Simulation summary

| Compound | Functional | Remark | Shortest adsorbate-surface Si-Si bond length [Å] | Shortest I–Zr bond length between adsorbate and surface [Å] | Shortest C–Zr bond length between adsorbate and surface [Å] | Shortest C–Si bond length between adsorbate and surface [Å] | max. C-C bond length (adsorbate) [Å] | Adsorbate C–Si bond length [Å] |
|---|---|---|---|---|---|---|---|---|
| cyclo[C(CH3)(SiI2)CHCHCHCH] on Si-terminated ZrSi2(021) (c < a < b) | rev-vdW-DF2 | some starts fell apart, so it may be short-lived | 2.30 | 3.24 | 2.59 | 1.96 | 1.56 | 1.93 |